Task: estimate the r2SCAN+SOC result for Ga substituting for In in Lu2Ni2In (P4/mbm) (1 in 6).
Answer: mean density of states in a window of roughly ±0.4 eV centred on EF 0.644 states/eV per atom

Task: estimate the mBEEF result for Co2Pt(100) (Pnma, #62) (t_film = 10.3 Å).
Answer: work function φ 4.7 eV

Task: estimate the PET-OMAD-S (machine-learned potential) result for RhSn4(110) (Ccce, #68) (t_film = 8.3 Å).
Answer: surface energy γ 0.8 J m-2

Task: estimate the DFT (PBEsol) result for V2MnGeN (I4/mcm, #140).
Answer: net magnetic moment μ 0.4 μ_B/atom